DFT results

[r2SCAN] Σ9 [1-10] (771)//(-5-57) asymmetrical tilt boundary in FCC Ir (remark: not checked against measurements; may depend on the cell's size): work of separation = 4.47 J/m²
[r2SCAN] CsCl-type NiAl(110)/6.9 H atoms per nm²/CsCl-type NiAl(110) junction, from bottom to top, no twist between close-packed directions (remark: this method missed its lab check; an idealized interface; a lower structure may exist): work of separation (at the weakest cut) = 2.81 J/m²
[RPBE] Σ93 (825)[11-2] symmetric tilt grain boundary in fcc Al (remark: not checked against measurements): work of separation = 1.36 J/m²
[PBEsol] fcc Au Σ33(225)/[1-10] symmetric tilt boundary (remark: not checked against measurements; a lower structure may exist; the work of separation may be too high; may not be converged; may depend on the cell's size): work of separation = 2.00 J/m²
[r2SCAN] the C2/m CuAl(010) / 7.4 F atoms per nm² / C2/m CuAl(010) junction, listed from the bottom up, close-packed rows parallel (remark: this method missed its lab check; an idealized interface; a lower structure may exist): work of separation (at the weakest cut) = 1.33 J/m²
[r2SCAN] MnP-type NiSi(010)/15.8 O atoms per nm²/MnP-type NiSi(010) junction, from bottom to top, no twist between close-packed directions (remark: this method missed its lab check; an idealized interface; the parted faces rebuild; a lower structure may exist): work of separation (at the weakest cut) = 0.86 J/m²
[r2SCAN] (40-43) TB in WC (WC type) (remark: not checked against measurements): work of separation = 4.36 J/m²
[r2SCAN] Σ57 (227)[1-10] symmetric tilt grain boundary in fcc Rh (remark: not checked against measurements; the cut leaves faces that lie above the crystal's plain ones): work of separation = 4.62 J/m²
[RPBE] Σ97 (978)[11-2] symmetric tilt grain boundary in bcc W (remark: not checked against measurements): work of separation = 4.39 J/m²
[r2SCAN] Σ21 (111) twist grain boundary in fcc Cu (remark: not checked against measurements): work of separation = 2.76 J/m²
[HSE06] Σ9 (114)[1-10] symmetric tilt grain boundary in diamond-cubic Si (remark: not checked against measurements; a lower structure may exist; may depend on the cell's size): work of separation = 2.81 J/m²
[RPBE] (21-32) twin in WC-type MoP (remark: not checked against measurements): work of separation = 2.13 J/m²
[HSE06] Σ19 (532)[-111] symmetric tilt grain boundary in diamond-cubic Ge (remark: not checked against measurements; a lower structure may exist; the cut leaves faces that lie above the crystal's plain ones; may depend on the cell's size): work of separation = 1.75 J/m²
[PBEsol] the Σ13 (320)[001] symmetric tilt grain boundary in CsCl-type RuAl (remark: not checked against measurements; may depend on the cell's size): work of separation = 3.74 J/m²
[r2SCAN] Σ11 (332)[1-10] symmetric tilt grain boundary in CsCl-type RhAl (remark: not checked against measurements): work of separation = 3.29 J/m²
[PBEsol] B20-CoSi(001)/O (7.8 nm⁻²)/B20-CoSi(001) structure, from bottom to top, no twist between close-packed directions (remark: the same calculation in r2SCAN missed its lab check; an idealized interface; the parted faces rebuild; a lower structure may exist): work of separation (at the weakest cut) = 2.52 J/m²